Computed values

* gaseous SeH(iPr), name: hydrido(isopropyl)selenium: ωB97M-V//ωB97X-D3(BJ) (remark: not checked against measurements) adiabatic ionisation potential (AIP) 8.60 eV
* α-quartz SiO2 in P3221, Cu on Si's site, charge -1, spin 1, about C2 symmetry, nucleus: Si with 4 O at 1.58 to 1.63 Å, 3.14 Å from the atom with the most spin, mean of 2 alike: HSE06 (remark: the isotropic part lacks core polarization) isotropic ²⁹Si hyperfine parameter A_iso -0.30 MHz, ²⁹Si anisotropic hyperfine parameter b (with A∥ = a + 2b) -0.75 MHz
* amorphous In-Ga-Zn oxide (In:Ga:Zn = 2:2:1), Ga atom (bonded to 4 O at 1.82 to 1.88 Å), defect-free, quenched sample 1: LAK on r²SCAN geometries (remark: such values missed their lab check; a learned potential made the glass) ⁷¹Ga quadrupole coupling constant (C_Q) 12.8 MHz
* aqueous-phase reaction of NH₃ with Si(OH)₃-SiH₃ (Si cluster model) that breaks the Si-Si bond, 3 extra explicit H2O, [etchant] = 1 M, associative alternative to the lowest pathway found: r²SCAN-D4/SMD//B3LYP-D4 (remark: this method missed its lab check) ΔG‡ at 25 °C (maximum rise in G from the reactants or any prior minimum) 96.6 kJ/mol